First-principles data

Formula  Symmetry  Functional  CIE 1976 lightness  Redness (a*)  CIELAB b* (+ yellow, − blue)  CIELAB chroma C*
Ta₂Pt₉Ag  P4/mmm, no. 123  r2SCAN meta-GGA  82  1  -2  2
La₄Ru₃C₅  C2/m, no. 12  r2SCAN meta-GGA  73  2  1  3
Ca₂IrSn₈  P4/mmm, no. 123  r2SCAN meta-GGA  87  -1  5  5
Zr5Sn3Se  P63/mcm  r2SCAN meta-GGA  73  4  1  4